Computed values

Task: estimate the LAK on r2SCAN geometries result for a Zn atom (bonded to 4 O; 3.04 Å from the defect) at an O vacancy holding one H (charge +1; as H on metal; the missing O was bonded to 1 Ga and 2 Zn; nearest metals Zn at 1.7 Å, Zn at 1.8 Å, Ga at 2.9 Å, Zn at 3.0 Å and Zn at 3.5 Å) in amorphous GaZnO_x (Ga/Zn = 1/5) (remark: such values missed their lab check; a learned potential made the glass; the sign means little, as η is near 1).
Answer: ⁶⁷Zn quadrupole coupling constant (C_Q) -25.5 MHz

Q: What does DFT-r2SCAN give for a Zn atom (bonded to 4 O; 2.98 Å from the defect) at interstitial H (charge -1; as H on metal; nearest metals Ga at 1.6 Å, Zn at 2.1 Å, Ga at 2.9 Å, Zn at 3.0 Å and Zn at 3.3 Å) in amorphous GaZnO_x (Ga/Zn = 1/1) (remark: such values missed their lab check; a learned potential made the glass; usually not the lowest form at this charge)?
A: The ⁶⁷Zn quadrupole coupling constant (C_Q) is 16.5 MHz and the electric field gradient asymmetry parameter is 0.11.

Task: estimate the HSE06 on r2SCAN geometries result for a Zn atom (bonded to 5 O; 2.42 Å from the defect) at an O vacancy holding two H (charge +2; as one H on metal and a hydroxyl; the missing O was bonded to 2 In and 1 Zn; nearest metals Zn at 1.9 Å, In at 2.0 Å, In at 2.0 Å, In at 3.2 Å and Zn at 3.9 Å) in amorphous InZnO_x (In/Zn = 1/2) (remark: such values missed their lab check; a learned potential made the glass).
Answer: ⁶⁷Zn quadrupole coupling constant (C_Q) -15.4 MHz

Task: estimate the HSE06 on r2SCAN geometries result for a Zn atom (bonded to 4 O; 3.60 Å from the defect) at an O vacancy holding two H (charge 0; as two H on metals; the missing O was bonded to 2 In and 2 Zn; nearest metals Zn at 1.9 Å, In at 2.2 Å, In at 2.5 Å, Zn at 2.7 Å and Zn at 3.6 Å) in amorphous InZnO_x (In/Zn = 1/5) (remark: such values missed their lab check; a learned potential made the glass).
Answer: ⁶⁷Zn quadrupole coupling constant (C_Q) 13.6 MHz

Task: estimate the DFT-r2SCAN result for a Zn atom (bonded to 4 O; to 3 O without the defect; 2.74 Å from the defect) at interstitial H (charge -1; as a hydroxyl; nearest metals Ga at 2.4 Å, Zn at 2.4 Å, Zn at 2.5 Å, Zn at 2.6 Å and Zn at 2.7 Å) in amorphous GaZnO_x (Ga/Zn = 1/2) (remark: such values missed their lab check; a learned potential made the glass; metals trap two of the electrons, and in HSE06 such forms are almost never as stable as charge +1).
Answer: ⁶⁷Zn quadrupole coupling constant (C_Q) -27.9 MHz and electric field gradient asymmetry parameter 0.39

Task: estimate the LAK on r2SCAN geometries result for a Zn atom (bonded to 4 O; 3.64 Å from the defect) at an O vacancy (charge +2; the missing O was bonded to 4 Zn; nearest metals Zn at 1.9 Å, Zn at 2.1 Å, Zn at 2.4 Å, Zn at 2.9 Å and Zn at 2.9 Å) in amorphous InZnO_x (In/Zn = 1/3) (remark: such values missed their lab check; a learned potential made the glass).
Answer: ⁶⁷Zn quadrupole coupling constant (C_Q) -19.3 MHz

Q: What does LAK on r2SCAN geometries give for a Zn atom (bonded to 4 O; 3.70 Å from the defect) at interstitial H (charge +1; as a hydroxyl; nearest metals Zn at 2.5 Å, Zn at 2.5 Å, Zn at 2.6 Å, Ga at 3.1 Å and In at 3.6 Å) in amorphous In-Ga-Zn oxide (In:Ga:Zn = 1:3:6) (remark: such values missed their lab check; a learned potential made the glass; includes a lasting rearrangement of the glass)?
A: The ⁶⁷Zn quadrupole coupling constant (C_Q) is 29.2 MHz.

Q: What does HSE06 on r2SCAN geometries give for a Zn atom (bonded to 4 O; 3.86 Å from the defect) at interstitial H (charge -1; as H on metal; nearest metals Zn at 1.7 Å, Zn at 1.7 Å, Ga at 2.5 Å, Ga at 3.1 Å and Ga at 3.3 Å) in amorphous GaZnO_x (Ga/Zn = 2/1) (remark: such values missed their lab check; a learned potential made the glass; usually not the lowest form at this charge; includes a lasting rearrangement of the glass; the sign means little, as η is near 1)?
A: The ⁶⁷Zn quadrupole coupling constant (C_Q) is -10.7 MHz.

Q: What does HSE06 on r2SCAN geometries give for a Zn atom (bonded to 5 O; 3.46 Å from the defect) at an O vacancy (charge 0; the missing O was bonded to 2 Ga and 1 Zn; nearest metals Ga at 1.5 Å, Ga at 1.5 Å, Zn at 2.0 Å, Ga at 2.9 Å and Zn at 3.5 Å) in amorphous In-Ga-Zn oxide (In:Ga:Zn = 1:3:2) (remark: such values missed their lab check; a learned potential made the glass; the sign means little, as η is near 1)?
A: The ⁶⁷Zn quadrupole coupling constant (C_Q) is -17.6 MHz.

Task: estimate the HSE06 on r2SCAN geometries result for a Zn atom (bonded to 4 O; 3.65 Å from the defect) at an O vacancy holding one H (charge -1; as H on metal; the missing O was bonded to 2 In and 2 Zn; nearest metals In at 2.2 Å, In at 2.3 Å, Zn at 2.4 Å, Ga at 2.9 Å and Zn at 3.0 Å) in amorphous In-Ga-Zn oxide (In:Ga:Zn = 2:1:3) (remark: such values missed their lab check; a learned potential made the glass; it may ionize in a larger cell; metals trap two of the electrons, and in HSE06 such forms are almost never as stable as charge +1).
Answer: ⁶⁷Zn quadrupole coupling constant (C_Q) 31.1 MHz

Task: estimate the HSE06 on r2SCAN geometries result for a Zn atom (bonded to 4 O; 2.98 Å from the defect) at interstitial H (charge +1; as a hydroxyl; nearest metals Zn at 2.4 Å, Zn at 2.6 Å, In at 2.7 Å, In at 2.9 Å and In at 2.9 Å) in amorphous InZnO_x (In/Zn = 2/1) (remark: such values missed their lab check; a learned potential made the glass).
Answer: ⁶⁷Zn quadrupole coupling constant (C_Q) -24.6 MHz

Q: What does LAK on r2SCAN geometries give for a Zn atom (bonded to 4 O; 2.59 Å from the defect) at interstitial H (charge +1; as a hydroxyl; nearest metals Zn at 2.4 Å, Ga at 2.4 Å, Zn at 2.6 Å, In at 2.7 Å and Ga at 3.3 Å) in amorphous In-Ga-Zn oxide (In:Ga:Zn = 1:1:4) (remark: such values missed their lab check; a learned potential made the glass; includes a lasting rearrangement of the glass)?
A: The ⁶⁷Zn quadrupole coupling constant (C_Q) is 37.4 MHz.

Task: estimate the LAK on r2SCAN geometries result for a Zn atom (bonded to 4 O; 3.52 Å from the defect) at an O vacancy holding two H (charge +2; as one H on metal and a hydroxyl; the missing O was bonded to 1 In, 1 Ga and 2 Zn; nearest metals Zn at 2.0 Å, Zn at 2.0 Å, In at 2.2 Å, Ga at 2.4 Å and Zn at 3.4 Å) in amorphous multicomponent oxide with In, Ga and Zn cations in a mole ratio of 1:1:2 (remark: such values missed their lab check; a learned potential made the glass).
Answer: ⁶⁷Zn quadrupole coupling constant (C_Q) 18.7 MHz